Formula  Space group  Method  Mean atomic volume [Å3/atom]
TiMo4S8  F-43m  r²SCAN  18.3
Te₃S₅  P1̄  r2SCAN+rVV10  30.0
Sc₃Se₃S  Cm  r2SCAN+rVV10  21.7
Ag2CuO(SeO3)  P-1  r2SCAN+rVV10  14.3
RhC₂O₅  P3  HSE06+D3  13.4
PdYGe  Pmmn  r²SCAN  19.4
LiYZr2N4  R-3m  r2SCAN+rVV10  12.4
Be₅Rh₆Ni₅  P4/mmm  r²SCAN  10.8
AgThSbO  P4/nmm  r²SCAN  20.6
FeAgAl2  Pmmn  r²SCAN  14.0
In₅ScS₄  C2/m  r2SCAN+rVV10  24.7
HfBa₃O₅  P4/mmm  r²SCAN  18.0